Computed values

BEEF-vdW predicts that the (100) surface plane of Ba-Zn-Ga compound BaZn3Ga [I4mm] (film 6.7 angstroms in thickness) (remark: doubtful: it includes the strain energy of another functional's geometry) has a surface energy γ of 0.70 J/m^2.
DFT-PBEsol predicts that Mg2YAu2 [I4/mmm] has a heat of formation of -0.62 eV per atom.
DFT-PBEsol predicts that a Cu atom occupying a Ni lattice site (CuNi) (next to 4 Fe, 4 Ni and 4 Pt) in Mn-Fe-Pt-Ni compound MnFe2Pt2Ni5 [P4/mmm] (Cu doping level: 10%) has an a of 2.609 Å, a cell length c of 17.48 Å, an average of the 12 shortest interatomic distances from the doping site of 2.581 Å and a change in cell volume per atom of 0.430 %.
MS2 predicts that MoVPt2Se8 [P2] (remark: doubtful) has a magnetic moment of 0.07 μB per atom.